Calculated properties

Q: What does HSE06//r2SCAN+rVV10 give for the reaction 2 N(surface) + 3 H2O(g) → 3 O(surface) + 2 NH3(g) on initially bare GaN(10-10), after replacing 2 N by 3 O at 6.1 places per nm² (A = 0.99 nm² per surface cell) (remark: not checked against measurements)?
A: The mean reaction energy (from zero up to this coverage) is -2.60 eV and the mean reaction energy (from 4.1 per nm² up to this coverage) is -2.44 eV.

Q: What does TASK give for As substituting for Ga near the interface of HfO2 on GaAs(110) (7.1 Å from interface 2 on the GaAs side, lower GaAs (110) abutting HfO2, 4×As coordination) (remark: one site in one model; the same calculation in HSE06 missed its lab check)?
A: The effective correlation energy U (charge +1) is 0.43 eV, the effective correlation energy U (charge 0) is 0.76 eV and the effective correlation energy U (charge -1) is -0.07 eV.

Task: estimate the r2SCAN on HSE06 geometries result for the (Ca_Al–La_Al) defect complex in α-alumina (space group R-3c) (spin-1/2 center with charge 0 and roughly C1 symmetry).
Answer: net spin on all the Al atoms -0.01 electrons, net spin on all the Ca atoms 0.00 electrons, net spin on all the La atoms 0.04 electrons and net spin on all the O atoms 0.98 electrons

Q: What does r2SCAN + Landauer transport give for the bcc W Σ3 (112)[1-10] coherent twin boundary with Mo at the boundary (taking the place of tungsten atoms, 2.71 solute atoms per square nanometre) (remark: this method missed its lab check on pure metals' clean boundaries; may not be converged)?
A: The specific resistance added to the clean boundary's is -0.005 fΩ m², the specific resistance is 0.990 fΩ m², the mean electron reflection probability is 45.3 % and the Landauer conductance per area is 0.4577 ×10¹⁵ S/m².

Task: estimate the r2SCAN+rVV10 result for Mo(CO)6 adsorbed on the clean Pd(111) surface (undissociated, 0.95 molecules/nm²) (remark: at best metastable, as a reacted form is lower in r2SCAN+rVV10).
Answer: net Bader charge on the adsorbate -0.30 e and work function change on adsorption 0.17 eV

Q: What does rev-vdW-DF2 give for atomic H on PtSi(011) (axes b < a < c, Si-terminated) already carrying 5.1 H per square nanometre (lateral cell area: 1.58 nm²) (remark: this method missed its lab check on clean surfaces)?
A: The formation energy (against H2(g)) is 0.05 eV and the change in adsorption energy from the clean surface (positive if weaker) is 0.70 eV.

Task: estimate the r2SCAN+rVV10 result for the reaction AsH* → As* + H* (decomposition of an adsorbed fragment; the group's H moves to a surface Ge atom that is two bonds from its site) bridging the two atoms of one dimer (Ge and Ge) on Ge/Si(001)-2×1 with its top layer made of Ge and nothing else adsorbed (lateral cell size 2.36 nm²).
Answer: change in the cell's outward dipole (at the transition state, from the surface before the step) -0.07 e Å

Q: What does LAK on r2SCAN geometries give for an O atom (neighbours Ga at 1.95 Å (which has 4 O), Ga at 1.99 Å (4 O), Zn at 2.11 Å (5 O), In at 2.33 Å (5 O); 1.64 Å from the defect) at an O vacancy (charge +2; the missing O was bonded to 2 In, 1 Ga and 1 Zn; nearest metals Ga at 1.6 Å, Zn at 1.9 Å, In at 2.5 Å, In at 2.7 Å and In at 3.3 Å) in In-Ga-Zn oxide (amorphous, 2:1:2 metal atomic ratio) (remark: such values missed their lab check; a learned potential made the glass; includes a lasting rearrangement of the glass)?
A: The quadrupole coupling C_Q of ¹⁷O is -5.25 MHz and the field-gradient asymmetry η is 0.54.

Q: What does RPBE//rev-vdW-DF2 give for the reaction 3/2 Mo2N(s) + MoCl5(g) → 5/2 MoCl2(s) + 3/2 MoN(s) (remark: this method missed its lab check, putting depositions too far uphill)?
A: The electronic reaction energy is -1.75 eV, the reaction free energy with each gas at 1 bar (200 °C) is -0.42 eV, the reaction free energy with each gas at 1 bar (300 °C) is -0.17 eV and the reaction free energy with each gas at 1 bar (400 °C) is 0.09 eV.

Q: What does DFT-r2SCAN give for wz-ZnO with Y and compensating vacancies on 4.17% and 2.08% of the cation lattice sites, respectively (fully relaxed, single Zn45Y2O48 SQS) (remark: not checked against measurements)?
A: The electromechanical coupling kt² is 8.9 %.

Task: estimate the r2SCAN+rVV10 result for an adsorbed Ti monomer on compressively strained Cu(110) (3%, biaxial) (remark: this method missed its lab check on metal adatoms; one such structure, met by chance).
Answer: adsorption energy from the free atom, once it has entered or rearranged the surface -4.072 eV

Task: estimate the rev-vdW-DF2//r2SCAN+rVV10 result for the reaction OH* + H* → O* + H2(g) (elimination from an adsorbed fragment; the group's H leaves with the other site's H, and its O atom bonds to that site) at two neighbouring top atoms (Al-OH and Al-H) on AlN(0001) with co-adsorbed H on surrounding sites (H adatoms at 0.75 per surface atom, 1.00 nm² cell) (remark: not checked against measurements; the initial surface has a lower form; the surface rearranged as it relaxed).
Answer: reaction energy (to the separated products) 0.06 eV and reaction energy (to the adsorbed products, before desorption) -0.05 eV

Task: estimate the PBEsol on HSE06+D3(BJ) geometries result for an O vacancy (charge +1; spin moment 1 μB; 3.2 Å into the amorphous HfO2 from the interface; nearest its centre are Hf at 1.9 Å, Hf at 2.0 Å and O at 2.4 Å) in a stack of amorphous HfO2 on monolayer WS2 (remark: atoms' shifts narrowly missed their lab check; one small model of the interface).
Answer: initial-state Hf 4f binding-energy shift caused by the defect (one atom 1.9 Å from the defect's centre) 0.48 eV, initial-state Hf 4f binding-energy shift caused by the defect (one atom 2.0 Å from the defect's centre) 0.49 eV, initial-state O 1s binding-energy shift caused by the defect (mean over 2 atoms 2.4 Å from the defect's centre) 0.51 eV, initial-state O 1s binding-energy shift caused by the defect (one atom 2.5 Å from the defect's centre) 0.36 eV, initial-state Hf 4f binding-energy shift caused by the defect (one atom 2.6 Å from the defect's centre) 0.07 eV and initial-state O 1s binding-energy shift caused by the defect (mean over 3 atoms 2.8 Å from the defect's centre) 0.27 eV

Task: estimate the rev-vdW-DF2 result for TiCp2 adsorbed on Si-terminated TiSi(210) (axes b < c < a) (remark: this method missed its lab check; the surface itself rearranges).
Answer: formation energy (against Ti(s), CH4(g) and H2(g)) 8.99 eV

Q: What does DFT-r2SCAN give for diffusion of the pair of substitutional Al and a vacancy on Si sites along the (112)[1-10] symmetric tilt grain boundary in C11b MoSi2 (remark: not checked against measurements)?
A: The segregation energy from the same defect in bulk MoSi2 (negative if bound) is -1.80 eV.

Task: estimate the DFT-HSE06 result for the (La_Hf–Nb_Hf) defect complex in monoclinic hafnium oxide (charge +2, spin 1, about C1 symmetry, nucleus: O with 1 O at 2.09 Å and 4 Hf at 2.20 to 2.51 Å, 8.06 Å from the atom with the most spin).
Answer: principal ¹⁷O hyperfine value (smallest in size) 1.73 MHz, principal ¹⁷O hyperfine value (middle in size) 2.25 MHz, principal ¹⁷O hyperfine value (largest in size) -116 MHz and core-polarization part of the isotropic ¹⁷O hyperfine coupling 33.7 MHz